Simulation summary

InGaZnO4 in a low-density amorphous state at 5.24 g/cm³, O atom (bonded to 3 In and 1 Zn; 3.90 Å from the defect) at an O vacancy (charge +2; the missing O was bonded to 2 In, 1 Ga and 1 Zn; nearest metals Zn at 1.9 Å, Ga at 2.0 Å, In at 2.3 Å, In at 3.1 Å and In at 3.6 Å) by r2SCAN (remark: not checked against measurements; a learned potential made the glass; includes a lasting rearrangement of the glass; without the cell's charged background, about 0.2 eV higher per unit of positive charge; with the core hole its sign may differ) -> O 1s XPS binding energy shift (initial-state approximation) referenced to the mean of all O sites in the defect-free film 0.15 eV, initial-state oxygen 1s core-electron binding energy minus that of the same atom without the defect -0.07 eV